| crystal | case | method | remark | result |
|---|---|---|---|---|
| SrZrO3 perovskite | (001) epilayer with -2% biaxial strain, sp. gr. P21/m, pseudocubic a ≤ b | LDA | the same calculation in r2SCAN+rVV10 missed its lab check; r2SCAN+rVV10 missed a lab check of how strain shifts anatase's soft mode | soft-mode frequency along a 155 cm-1; soft-mode frequency along b 124 cm-1; soft-mode frequency along c 155 cm-1; soft-mode share of the ionic permittivity along a 0.18; soft-mode share of the ionic permittivity along b 0.13; soft-mode share of the ionic permittivity along c 0.21 |
| InGaZnO4 with an amorphous structure | O atom (bonded to 2 In, 1 Ga and 1 Zn; 3.20 Å from the defect) at an O vacancy (charge 0; the missing O was bonded to 1 In, 1 Ga and 2 Zn; nearest metals Ga at 1.8 Å, In at 2.3 Å, Zn at 2.5 Å, Zn at 2.5 Å and Zn at 3.2 Å) | r²SCAN | such values missed their lab check; a learned potential made the glass | quadrupole coupling C_Q of ¹⁷O 3.41 MHz; field-gradient asymmetry η 0.41 |